First-principles data

[HSE06 on r2SCAN+rVV10 geometries] a free-standing (001) film of 6 cation layers cut from tetragonal (P42/nmc) ZrO2, indexed on a 3.6 × 3.6 × 5.2 Å cell, with 2 × (O added as a peroxide) on each face per 26 Å² cell (remark: not checked against measurements; the k-mesh can miss a band edge): ionisation energy (mean of both faces) = 7.55 eV, electron affinity (mean of both faces) = 3.32 eV, calculated band gap (counting any surface states) = 4.24 eV
[one-shot HSE06 on r2SCAN+rVV10 orbitals and geometries] freestanding (001)-oriented HfO₂ thin film 7 cation layers thick, cut from the ferroelectric orthorhombic Pca2_1 phase, uncapped clean surfaces, c-axis polar, sides named for the polarization inherited from the bulk on cutting (remark: not checked against measurements; the film left that phase as it relaxed, and what it became depends on the search; the k-mesh can miss a band edge): ionisation energy (polarization's positive face) = 8.20 eV, ionisation energy (polarization's negative face) = 8.27 eV, electron affinity (polarization's positive face) = 2.77 eV, electron affinity (polarization's negative face) = 2.83 eV, calculated band gap (counting any surface states) = 5.43 eV
[one-shot HSE06 on r2SCAN+rVV10 orbitals and geometries] a free-standing (011) film of 7 cation layers cut from monoclinic (P21/c) Hf0.5Zr0.5O2, Hf and Zr in alternate planes, bare (remark: not checked against measurements; the k-mesh can miss a band edge): ionisation energy (face with the higher vacuum level) = 7.20 eV, ionisation energy (face with the lower vacuum level) = 6.80 eV, electron affinity (face with the higher vacuum level) = 2.06 eV, electron affinity (face with the lower vacuum level) = 1.66 eV, calculated band gap (counting any surface states) = 5.14 eV